With HSE06, we obtain for cubic HoTl₃ [Pm3̄m] a magnetization M of 1.03 μ_B/atom.

With HSE12s, we obtain for monoclinic Co₅In₂Ni [Cm] a magnetization M of 1.39 μ_B/atom.

Calculations on trigonal CaIr₂O₆ [P3̄1m] with MVS yield a magnetization M of 0.44 μ_B/atom.

Calculations on Ta4Co5IrAl6 [Fmm2] with PBEsol yield a magnetization M of 0.13 μ_B/atom.

Calculations on a (10-10) film of CrRh2 (about 12 Å thick, with Pt for the outermost Rh) with r2SCAN yield a magnetization M of 0.74 μ_B/atom.

With SCAN+rVV10, we obtain for orthorhombic Al₅Fe₆Mn [Cmmm] (remark: doubtful) a magnetization M of 0.39 μ_B/atom.

Calculations on a thin (100)-oriented layer of Co₃Pd₂Pt (about 11 Å thick (on the ordered crystal's own axes)) with PBEsol yield a magnetization M of 1.10 μ_B/atom.

With LDA, we obtain for the (001) surface of β-FeB [Pnma] (7.9 Å film) a magnetization M of 0.79 μ_B/atom.

Calculations on tetragonal Cr₂Hf₃N₅(001) surface [I4/mmm] (10.9 Å film) with r2SCAN+rVV10 yield a magnetization M of 0.61 μ_B/atom.

With SOGGA, we obtain for tetragonal IrSi₂TiY₂ [P4̄m2] a magnetization M of 0.14 μ_B/atom.

Calculations on the (311) surface of L12 Ni3Fe [Pm-3m] (5.3 Å film) with optPBE-vdW yield a magnetization M of 1.22 μ_B/atom.

Calculations on orthorhombic B₄Mn₃(100) surface [Immm] (5.8 Å film) with PBEsol yield a magnetization M of 0.75 μ_B/atom.